Computed values

LiCoMnO4 (P4122); r2SCAN+U; formation energy from the elements: -1.82 eV/atom
LiGdTi2O6 (Pmc21, orthorhombic); r2SCAN+U; ρ: 5.38 g cm⁻³; E_compound − E_competing phases: -3 meV atom⁻¹
tellurium trioxide (Fd-3m, cubic); DFT-PBE; computed smallest valence-to-conduction band separation at the same k-point: 0.54 eV
beta-chromium phosphate (Cmcm, orthorhombic); DFT-PBE; computed smallest valence-to-conduction band separation at the same k-point: 1.52 eV
Fe2WTe4 (I-42m, tetragonal); DFT-r2SCAN; max. atomic moment: 2.98 μ_B; net magnetization: 0.00 T; magnetic energy difference ΔE = E_other − EFM (lowest-energy other order): -42 meV per magnetic atom
Y3AlO6 (Cmc21, orthorhombic); DFT-HSE06; static dielectric constant κ: 13.3
TiMn6Sn4As2 (P6/mmm, hexagonal); DFT-r2SCAN; net magnetic moment μ: 0.00 Bohr magnetons per atom
GdFeB2 (Pnma, orthorhombic); DFT-r2SCAN; max. atomic moment: 7.10 μ_B; net magnetization: 1.46 T; magnitude of the spin polarisation of the Fermi-level density of states: 46 %; magnetic energy difference ΔE = E_other − EFM (lowest-energy other order): -99 meV per magnetic atom
KFeAlH6 (F-43m); DFT-PBE; formation energy from the elements: 0.14 eV/atom
Cs9Ni8O17 (Cm, monoclinic); r2SCAN+U; mean atomic volume: 22.6 Å^3/atom
potassium manganese chloride (P4/mbm, tetragonal); DFT-r2SCAN; net magnetic moment μ: 0.00 Bohr magnetons per atom
La2Mn6O9 (R-3, rhombohedral); r2SCAN+U; ρ: 5.55 g cm⁻³; E_compound − E_competing phases: 150 meV atom⁻¹
K3VOS3 (Cmc21, orthorhombic); DFT-PBE; mean atomic volume: 28.7 Å^3/atom
Na4CrH5 (P4/nmm, tetragonal); DFT-r2SCAN; formation energy from the elements: -0.10 eV/atom
Cs2SrF4 (I4/mmm, tetragonal), compare: mixture; RPBE; GGA-RPBE atomic volume: 26.90 Å^3/atom; RPBE formation energy: -3.101 eV/atom
BaInO2F (P4/mmm, tetragonal); DFT-HSE06; computed band gap: 2.58 eV
Zr6Ta3Mo2C9 (R-3m, rhombohedral), spin polarization neglected; DFT-r2SCAN; ρ: 8.98 g cm⁻³; atomisation energy per atom: 7.66 eV/atom; Fermi-level density of states: 0.29 per eV per atom
Li4NCl (R-3m, rhombohedral); r2SCAN+rVV10; formation energy from the elements: -1.03 eV/atom
Au3In10 (Pm-3m, cubic); DFT-r2SCAN; net magnetic moment μ: 0.00 Bohr magnetons per atom
YCo3Ni2 (P6/mmm, hexagonal); DFT-r2SCAN; bulk modulus B0: 137 GPa
YPt2 (Cmcm, orthorhombic), spin polarization neglected; DFT-r2SCAN; formation energy from the elements: -1.22 eV/atom
Cu2CoS2 (I-4m2, tetragonal); r2SCAN+rVV10; mean atomic volume: 15.2 Å^3/atom
NaTa(BO3)2 (R-3); DD-r2SCANH with spin-orbit coupling; offset of the lowest direct gap above the band gap computed with DD-r²SCANH: 0.34 eV
AgCuB2S4 (Pc, monoclinic); HSEsol; formation energy from the elements: -0.41 eV/atom